Calculated properties

With HSE06, we obtain for Al1 Sb1 (P42/mnm, no. 136) a theoretical energy band gap of 1.35 eV. Experiment gives Al1 Sb1 (zincblende, F-43m) a band gap of 1.62 eV.
Calculations on the (11-20) surface of Cd1 K4 Mg1 Sn2 (P-6m2, no. 187) (10.4 Å film) with r2SCAN yield an ionization potential of 2.83 eV.
With PBEsol, we obtain for Fe1 Na2 O4 Tl1 (P2/m, no. 10) a largest single-site spin moment (m_max) of 3.758 μB.
With r2SCAN+rVV10, we obtain for a Co substitutional on Cu in Cu1 In1 Mg1 Pt1 (F-43m, no. 216) (1 in 8) an electronic density of states near the Fermi level (within about 0.4 eV) of 0.310 states/eV per atom, a spin polarization near the Fermi level of -4.19 %, a net magnetic moment of the simulation cell (spin only) of 1.627 μB and a largest single-site spin moment (m_max) of 1.755 μB.
With PBEsol, we obtain for Co1 Gd1 Pb2 Si1 (Fmm2, no. 42) a Poisson's ratio (Hill) of 0.326, a vL (polycrystal) of 3.487 km s⁻¹, a polycrystalline transverse sound velocity of 1.773 km s⁻¹ and a Debye temperature derived from elastic moduli of 212.3 K.
Calculations on F8 Lu1 Sr1 Y1 (C2, no. 5) with HSE06 yield an average volume per atom of 13.2 Å³/atom.
With PBEsol, we obtain for a neutral H monovacancy in H4 I2 O2 Sr1 (C2/m, no. 12) (27-atom cell, from the pure elements) a defect formation energy of 2.76 eV.
With r2SCAN, we obtain for the (010) surface of Mg2C3 (C2/m) (11.6 Å film) an ionization potential of 4.26 eV.
Calculations on Sr substituting for La in LaCu4In (F-43m) (1 in 4) with r2SCAN yield a lattice constant a of 7.356 Å, an avg. dopant–NN distance (16 neighbors) of 3.088 Å and a relative change in volume per atom of -0.319 %.
With r2SCAN+SOC, we obtain for Ir5 Ti1 (Cmmm, no. 65) a theoretical energy band gap of 0.00 eV.
With r2SCAN, we obtain for the (010) surface of Mo1 Nb1 W2 (Immm, no. 71) (4.5 Å film) a WF of 4.48 eV.
Calculations on a neutral Al monovacancy in Al1 Cu7 (Fm-3m, no. 225) (32-atom cell, Al-rich) with PBEsol yield a defect formation energy of 2.11 eV.
With r2SCAN, we obtain for the (11-20) surface of AgCu3Al3 (R3m) (4.1 Å film) (remark: doubtful: the cells may differ in a second way, such as a distortion that only some of them made, so their differences needn't come from the stated change) an E_surf of 1.21 J m⁻².
Calculations on the (100) surface of MgCdS2 (P-4m2) (14.2 Å film) with HISS yield an electron affinity of 3.50 eV.
With PBEsol, we obtain for 1T-PdTe2 an electronic density of states near the Fermi level (within about 0.4 eV) of 0.477 states/eV per atom.
With r2SCAN, we obtain for the (110) surface of Nb8Pt (I4/mmm) (13.7 Å film) an E_surf of 2.65 J m⁻².